H loss from Si$_3$H$_8$* to give SiH$_3$SiHSiH$_3$* and H* on the Si-terminated (110) facet of Mo$_3$Si already carrying 8.9 Si adatoms per nm², surface cell area 1.35 nm² / rev-vdW-DF2 (remark: this method missed its lab check on clean surfaces' barriers; the barrier may be too low, as DFT didn't follow the whole path; it binds differently on the clean surface) / energy of the transition state less that on the clean surface, both relative to the gas: 1.39 eV
reaction Mo(PhMe)2* → Mo(PhMe)* + PhMe* on Mo(110) precovered with 9.1 O per nm², surface cell area 1.75 nm² / optB88-vdW//rev-vdW-DF2 (remark: the same calculation in rev-vdW-DF2 missed its lab check on clean surfaces' barriers; the barrier may be too high, as the path starts above the reactants' lowest state; the path may rise further; any barrier to entering the layer is left out; only an estimate, as no saddle converged) / energy of the transition state relative to the gas-phase reactant: -0.01 eV
hydroxylated (101) face of α-cristobalite SiO$_2$ with 4.9 OH nm⁻² present as single silanols, band of the O-H stretch of weakly hydrogen-bonded OH bonded to Si (the lower in wavenumber of 2 such; one mode per cell) at the reacting site after the step Hf-O-H* + AlMe3 → Hf-O-AlMe2* + CH4 (earlier: HfCl4 binds at O-H and loses Cl as HCl, then H2O replaces the grafted group's Cl with OH, releasing HCl (three times)), cell area 1.6 nm² / r2SCAN+rVV10 (remark: such values missed their lab check in r2SCAN+rVV10; the product may have lower forms; rough for a hydrogen-bonded group) / anharmonic wavenumber (Morse estimate): 3498 cm-1
monoclinic ZrO2 (P21/c), Ga on Zr's site next to Ge on Zr's site, charge -1, atom: Ga with 5 O at 1.92 to 2.07 Å, part of the defect / HSE06 ΔSCF on r2SCAN geometries (remark: such values missed their lab check, which had only other elements) / core-level Ga 2p binding-energy shift (relative to Ga on Zr's site at charge -1): 0.01 eV
rhodium silicide (Pnma), Y atom occupying a Rh lattice site (Y$_\text{Rh}$) / optB86b-vdW on r2SCAN geometries (remark: not checked against measurements; may not be converged with the cell's size) / solution energy (against bulk Y and bulk Rh): 2.35 eV
platinum dialuminide (Fm$\bar{3}$m), free-standing [100] nanowire (d = 0.47 nm), 6 atoms/cell, cell formula Al$_4$Pt$_2$ / r2SCAN / mean change in bond length on relaxing from the ideal cut: -3.3 % / largest distance between nuclei across the wire: 2.9 Å
reaction Ir(C2H4)2(acac)* → Ir(CH3C(O)CC(CH3)O)(C2H4)2* + H* on Ir(111) precovered with 6.2 CH3 per nm², 1.61 nm² cell, acac: acetylacetonate / r2SCAN+rVV10//rev-vdW-DF2 (remark: the same calculation in rev-vdW-DF2 missed its lab check on clean surfaces' barriers) / activation barrier from the adsorbed reactant: 0.84 eV / energy of the transition state relative to the gas-phase reactant: -0.01 eV
initially bare Ru(10-10), after adsorbing 2.2 Cl per nm², 0.92 nm² cell / r2SCAN+rVV10 (remark: its electronic state is in doubt; r2SCAN+rVV10's magnetism here may be an artefact) / number of broken back bonds in the cell: 0
a single Zr adatom at an A step (with a square microfacet) of Pt(111) / RPBE (remark: the same calculation in r2SCAN+rVV10 missed its lab check on metal adatoms; the adatom is metastable, as it's lower once it enters or rearranges the surface) / adsorption energy at the step's foot, from the free atom (negative if bound): -8.596 eV
reaction Hf(cyclo[C(CH2)CHCHCHCH])(CH3O)(MeCp)(CH3)* → Hf(CH3O)(MeCp)(CH3)* + cyclo[C(CH2)CHCHCHCH]* on Si-terminated HfSi(210) (axes b < c < a) / rev-vdW-DF2 (remark: this method puts whole depositions too far uphill; an adsorbate's ring lies on the surface, and has nearly left its metal) / reaction energy (each species adsorbed separately): -0.92 eV
ordered Mg$_{0.125}$Zn$_{0.875}$Se (F$\bar{4}$3m), W at an interstitial site (W$_\text{i}$), ordered alloy / DD-RSH-CAM (remark: a lower state may be missing; this method missed its lab check on levels) / emission width at 300 K (electron capture at charge +3): 0.30 eV
Gd:HfO$_2$ in the antipolar Pbca phase, 6.25 cation% Gd, with compensating V_O on 1.56% of O sites, epitaxially strained to the (001) plane of the polar phase at +1% biaxial strain, in its own lowest-energy orientation, single Hf$_{30}$Gd$_2$O$_{63}$ SQS / HSE06 on r2SCAN+rVV10 geometries (remark: not checked against measurements; 4f levels left out) / highest filled level relative to the polar Pca21 film's (aligned at the anions): -0.09 eV / lowest empty level relative to the polar Pca21 film's (aligned at the anions): 0.55 eV
Os (P63/mmc), In migration by the vacancy mechanism, on Os's site, paired with a vacancy of Os / optB86b-vdW on r2SCAN geometries (remark: the same calculation in r2SCAN missed its lab check on differences between solutes) / activation energy of diffusion with equilibrium vacancies: 5.76 eV / activation energy of diffusion at a fixed vacancy concentration: 2.45 eV
clean (100) surface of copper, O atom (in CO; bonded to C) of reacted Mo(CO)6 (split into C5MoO5 (on Cu) and CO (on Cu)), θ = 0.99 nm⁻² / r2SCAN ΔSCF on r2SCAN+rVV10 geometries (remark: its lab check passed, but had no case like this; other products may be lower) / core-level O 1s binding energy (from the Fermi level, calibrated to one measured line): 530.76 eV
ordered Hf$_{0.5}$Zr$_{0.5}$O$_2$ (Pc), Co atom occupying a Hf lattice site (Co$_\text{Hf}$), polar orthorhombic phase, Hf and Zr in alternate (001) planes, charge -1, spin 2, about C1 symmetry, nucleus: O with 1 Co at 1.86 Å, 1 Hf at 2.19 Å and 1 Zr at 2.23 Å, 1.86 Å from the atom with the most spin / r2SCAN on HSE06 geometries (remark: in a test radical the isotropic part was over 25% off the all-electron value) / isotropic ¹⁷O hyperfine coupling a: -21.4 MHz / axial ¹⁷O hyperfine coupling b (A∥ = a + 2b): 3.04 MHz
(001)-oriented anatase TiO$_2$ after surface hydroxylation (4.7 × 10¹⁴ terminal OH groups/cm²), surface O atom (bonded to 2 Ti, and to Si of the adsorbate; 0.7 Å below the adsorbate-free surface's top heavy atom) beside intact adsorbed Si(nPr)Cl3, θ = 0.78 nm⁻² / r2SCAN on r2SCAN+rVV10 geometries (remark: the real surface's full reconstruction is left out) / Bader charge of O (ground state): -1.45 e / Bader charge of O (with the core hole, counting its charge): -0.88 e